Mn_Al in rhombohedral lanthanum aluminate (ground-state structure at each charge state q) was studied in r2SCAN meta-GGA (remark: rough, as the host's stress is far from linear; the supercell may bias an open shell's anisotropy; not checked against measurements), where its gradient of formation energy against tensile biaxial strain, (001) plane, charge -1, p-type limit (E_F at VBM) equals -275 meV/% and its strain coefficient of the formation energy for uniaxial stress along [100], tension positive, charge state q = -1, E_F = VBM equals -62 meV/%.